First-principles data

AlN(10-10) passivated with a single NH2 on every outermost Al and a single H on every outermost N, etch step *Al + *NH2 + HF(g) + NH3(g) → *Al-F + NH3(g) + NH3(g) (HF turning NH2 into NH3, with NH3 as the proton's relay), supercell cross-section 0.93 nm² by r2SCAN+rVV10 (remark: the saddle covers only a later part of the step) => zero-point correction to the activation barrier (from the start of the path) 0.06 eV, transition-state ZPVE relative to that of the separated reactants 0.23 eV
the reaction CoH(tmeda)Cl* → Co(tmeda)Cl* + H* on Co(0001), tmeda: tetramethylethylenediamine by harmonic transition-state theory on rev-vdW-DF2 (remark: this method missed its lab check on barriers; only an estimate, as no saddle converged) => decadic logarithm of the forward rate coefficient in s⁻¹ at 200 °C 8.5, decadic logarithm of the forward rate coefficient in s⁻¹ at 300 °C 9.2, decadic logarithm of the forward rate coefficient in s⁻¹ at 400 °C 9.8
a-InGaZnO (In:Ga:Zn = 4:1:1), In atom (neighbours O at 2.07, 2.11, 2.13, 2.17, 2.19 and 2.47 Å; nearest metal In at 3.23 Å; 5.08 Å from the defect) at an O vacancy with one H 2.0 Å away (charge 0; as H on metal; the missing O was bonded to 3 In and 1 Zn; the metals nearest to the vacant site are In at 1.9 Å, Ga at 1.9 Å, In at 2.5 Å, In at 3.0 Å and Zn at 3.0 Å) by DFT (r2SCAN) (remark: a learned potential made the glass; the structure isn't a minimum in HSE06; it may ionize in a larger cell; this form is never the stable one in HSE06) => s-projected atomic spin population (PAW sphere) 0.001 electrons, np↑ − np↓ within the atomic PAW sphere 0.000 electrons, d-orbital spin population in the atom's PAW sphere 0.000 electrons
α-quartz SiO2 in P3221, Mg incorporated on the Si sublattice next to a K interstitial, minimum-energy configuration at every charge state by hybrid DFT (HSE06) (remark: depends on the cell's size; not checked against measurements) => pressure dependence of the (0/-1) level above EV, d(ET − EV)/dP 48 meV/GPa, pressure derivative of the (0/-1) level depth below the conduction-band minimum 57 meV/GPa
reaction H2* → 2 H* on Al/Cu-terminated η2-CuAl(001) (axes b < c < a) by rev-vdW-DF2 (remark: not checked against measurements) => energy change of the surface reaction, each species adsorbed on its own -0.36 eV
Si(100)-2×1 surface saturated with H–Si–Si–OH dimers, all oriented the same way within a row, surface O atom (bonded to H and Si, and to Ti of the adsorbate; donating an H bond to O; level with the adsorbate-free surface's top heavy atom) beside intact adsorbed TiBr4, 0.85 nm⁻² coverage by r2SCAN on r2SCAN+rVV10 geometries (remark: the surface is metastable, as it has a lower form) => ground-state partial charge on O from Bader analysis -1.49 e, final-state partial charge on O from Bader analysis, including the charge of the core hole -0.94 e
Ge–Ge bond scission by HF2⁻ in water for the germanium model cluster GeH2(GeH3)–GeH3, with 2 extra water molecules treated explicitly, 1 mol L⁻¹ etchant, direct pathway involving no adduct by ωB97M-V/C-PCM//B3LYP-D4 (remark: this method missed its lab check; the change with temperature is unreliable; a lower path may exist; ωB97M-V's barriers for Ge and SiGe are far above those from measured etch rates) => log10 of the per-bond transition state theory rate in s⁻¹ at 80 °C in 1 M etchant -10.9
RuTi in Pm-3m, Pd migration by the vacancy mechanism, on Ru's site, paired with a vacancy of Ru by DFT (r2SCAN) => Bader charge on Pd at the saddle point -1.42 e, m_Pd at the TS 0 μ_B, saddle-point relaxation volume 3.2 Å3, shortest Pd–Ti separation in the transition-state geometry 2.66 Å, shortest Pd–Ru separation in the transition-state geometry 3.02 Å
Al-doped polar orthorhombic ZrO2 (Pca2₁) with Al on 12.5% of cation sites, compensating vacancies on 3.12% of O sites, and the dopants filling adjacent cation planes normal to b in turn, Zr28Al4O62 simulation cell under stress-free conditions, homogeneous 180° switching through the Pbcm structure with oxygen crossing the metal-atom planes by DFT (PBEsol) (remark: not checked against measurements; the polar phase is strongly distorted; includes an atom's hop to another site) => polarization switching barrier 156.0 meV per formula unit, energy difference between the reversed and initial states at fixed dopant positions 13.7 meV per formula unit, spontaneous polarization Ps (half the switched charge along c) 78.6 μC/cm2
α-Al2O3, F incorporated on the O sublattice next to Mg incorporated on the Al sublattice, charge +1, spin 1/2, about C1 symmetry, nucleus: O with 4 Al at 1.87 to 2.03 Å, 2.49 Å from the atom with the most spin by hybrid DFT (HSE06) (remark: HSE06, which gave the structure, may spread the hole too far) => Np↑ − Np↓ in the atom's PAW sphere 0.131 electrons
Mg1 O1, Ga incorporated on the Mg sublattice next to a H interstitial, charge -1, spin 1/2, about C3v symmetry, nucleus: H with 1 Ga at 1.61 Å and 3 Mg at 1.84 Å, part of the defect, 1.61 Å from the atom with the most spin by DD-PBE0 on HSE06 geometries (remark: this charge is never the stable one) => isotropic ¹H HFCC a_iso 192 MHz, ¹H dipolar hyperfine coupling T (A∥ = a_iso + 2T) 1.47 MHz, Voronoi spin population of the atom 0.095 electrons
lone Cl adatom on W-terminated WC(0001) with nothing else adsorbed by transition-state theory on RPBE with r2SCAN+rVV10's prefactor (remark: the same calculation in r2SCAN+rVV10 missed its lab check on barriers) => hop frequency per pathway in the easiest direction at 25 °C 3500 s⁻¹, hop frequency per pathway in the easiest direction at 100 °C 260000 s⁻¹, hop frequency per pathway in the easiest direction at 250 °C 3.6e+07 s⁻¹, hop frequency per pathway in the easiest direction at 400 °C 5.4e+08 s⁻¹
AlAs in F-43m, Si on As's site at the Al core of the 30° Shockley partial, Burgers vector 1/6⟨112⟩, line along ⟨110⟩, glide plane (111), core structure: glide set, with its core atoms paired along the line, one defect per 16.1 Å of line by DFT (r2SCAN) => shortest interatomic distance to Si at the core in charge state +1 2.35 Å, Löwdin charge on Si at the dislocation core in charge state +1 -0.42 e, distance from the dislocation core center to the most stable site, q = +1 2.2 Å, percentage excess in Voronoi volume, in the pristine core, at its preferred site in charge state +1 0.3 %
isolated Sb adatom at the A-type step (square microfacet) of Pd(111) by transition-state theory on RPBE with PBEsol's prefactor (remark: the same calculation in r2SCAN+rVV10 missed its lab check on barriers; the slab's magnetism may be an artefact) => Γ_edge per path for hops along the step foot at 25 °C 18000 s⁻¹, Γ_edge per path for hops along the step foot at 100 °C 790000 s⁻¹, Γ_edge per path for hops along the step foot at 250 °C 6.1e+07 s⁻¹, Γ_edge per path for hops along the step foot at 400 °C 6.7e+08 s⁻¹
a-InGaZnO (In:Ga:Zn = 2:3:1), Ga atom (bonded to 4 O; 3.53 Å from the defect) at an O vacancy (charge 0; the missing O was bonded to 3 In and 1 Ga; nearest metals In at 1.7 Å, In at 2.3 Å, Ga at 2.5 Å, Ga at 2.8 Å and In at 2.8 Å) by LAK on r2SCAN geometries (remark: such values missed their lab check; a learned potential made the glass) => gallium-71 quadrupolar coupling C_Q 16.3 MHz
amorphous Ga-Zn oxide (Ga:Zn = 1:1), O atom (bonded to 1 Ga and 2 Zn; 3.72 Å from the defect) at interstitial H (charge -1; as a hydroxyl; nearest metals Zn at 2.3 Å, Zn at 2.5 Å, Zn at 2.6 Å, Zn at 2.6 Å and Ga at 2.8 Å) by DFT (r2SCAN) (remark: such values missed their lab check; a learned potential made the glass; metals trap two of the electrons) => ¹⁷O C_Q 4.47 MHz, EFG asymmetry parameter η 0.22